According to r2SCAN, SrSiNbVO8 (P3, trigonal) has a mean electron effective mass of 4.37 m_e.
According to EV93, BaSrAl2F10 (C2) (on the lattice of BaSrGa2F10) has a mean electron effective mass of 0.56 m_e.
According to HSE06, MgVO3 (Cmcm, orthorhombic) has a mean electron effective mass of 2.09 m_e.
At the PBEsol level, Cd3HgS4 (R3m) shows a mean electron effective mass of 0.06 m_e.
At the PBEsol level, PbMg5Se6 (C2/m) shows a mean electron effective mass of 0.39 m_e.
According to r2SCAN+D3(BJ), C8H6N2O2S4 (P-1) (at 1.5 GPa) has a mean electron effective mass of 0.79 m_e.
At the PBEsol level, NaYCo4O8 (F-43m) (-3% biaxial strain in the (001) plane, other dimensions held) (remark: doubtful) shows a mean electron effective mass of 0.96 m_e.
At the vdW-DF-cx level, MgCN2 (R-3m) (-3% uniaxial strain along [0001], other dimensions held) shows a mean electron effective mass of 0.96 m_e.
At the r2SCAN level, Na4AgI5 (R-3m, rhombohedral) shows a mean electron effective mass of 0.32 m_e.
At the LDA level, CO2 (P4_2/mnm, tetragonal) shows a mean electron effective mass of 0.87 m_e.
At the PBEsol level, Pb4S3Te (C2/c, monoclinic) (remark: doubtful) shows a mean electron effective mass of 0.13 m_e.
At the rVV10 level, Sn2H2Cl4 (P2_1/c, monoclinic) (under 1 GPa pressure) shows a mean electron effective mass of 1.19 m_e.
At the r2SCAN level, brownmillerite Sr2In2O5 (Ima2, orthorhombic) (-1.5% uniaxial strain parallel to [010]) shows a mean electron effective mass of 0.32 m_e.
At the mTASK level, MnSnCl6 (P312, trigonal) (remark: not the ground state) shows a mean electron effective mass of 0.46 m_e.
At the PBEsol level, LaCrO3 (Imma, orthorhombic) (remark: doubtful) shows a mean electron effective mass of 0.85 m_e.
According to HLE17, SrSn2Se3 (Immm, orthorhombic) has a mean electron effective mass of 0.23 m_e.